DFT-PBEsol predicts that rock-salt AgF in Fm-3m (+2.4% uniaxial strain along [001], other dimensions held) (remark: doubtful) has a DOS within ~0.2 eV of E$_{F}$ of 0.223 states/eV per atom.
rev-vdW-DF2 predicts that PdNiGe2 in Pmn21 (+2.25% biaxial strain in the (001) plane, other dimensions held) has a DOS within ~0.2 eV of E$_{F}$ of 0.331 states/eV per atom.
DFT-PBEsol gives Al$_{4}$MoNb in #22 a DOS within ~0.2 eV of E$_{F}$ of 0.828 states/eV per atom.
DFT-PBE predicts that ordered Ta$_{0.25}$Nb$_{0.75}$N in #187 (under uniaxial strain of -0.8% in the [11-20] direction) has a DOS within ~0.2 eV of E$_{F}$ of 0.195 states/eV per atom, an energy relative to the unstrained structure of 1.126 meV/atom and a uniaxial stress (tension positive) of -4.091 GPa.
r2SCAN+rVV10 predicts that AlBiSb$_{2}$Te$_{5}$ in #156 (remark: doubtful) has a DOS within ~0.2 eV of E$_{F}$ of 0.128 states/eV per atom.
DFT-PBE predicts that Ni$_{3}$PtSi$_{4}$ in #6 has a DOS within ~0.2 eV of E$_{F}$ of 0.295 states/eV per atom.
revPBE gives Cu$_{2}$Li in #164 (lattice fixed to that of LiAg$_{2}$) a DOS within ~0.2 eV of E$_{F}$ of 0.352 states/eV per atom and a mean carrier speed at the Fermi energy of 8.942 10⁵ m/s.
SCAN predicts that K$_{2}$MoS$_{6}$Zr in #123 (pressurized to 6 GPa) has a DOS within ~0.2 eV of E$_{F}$ of 0.376 states/eV per atom.
DFT-PBEsol gives Ru$_{2}$TaTi in #123 (shear strain of +3% between the [100] and [001] directions) a DOS within ~0.2 eV of E$_{F}$ of 0.774 states/eV per atom, a mean carrier speed at the Fermi energy of 3.268 10⁵ m/s, an energy relative to the unstrained structure of 3.933 meV/atom and a shear stress of 2.852 GPa.
DFT-PBE gives BiGaNi$_{6}$ in #25 a DOS within ~0.2 eV of E$_{F}$ of 0.808 states/eV per atom.
DFT-PBE predicts that HfZrCu2Si4 in P4mm (+1% biaxial strain in the (001) plane) has a DOS within ~0.2 eV of E$_{F}$ of 0.405 states/eV per atom, an energy relative to the unstrained structure of 2.244 meV/atom and a mean in-plane normal stress in the tension-positive convention of 2.344 GPa.
DFT (LDA) predicts that CoGeNiSi in #26 (shear strain of +1.8% between the [001] and [100] directions) has a DOS within ~0.2 eV of E$_{F}$ of 0.350 states/eV per atom, an energy relative to the unstrained structure of 1.854 meV/atom and a shear stress of 2.755 GPa.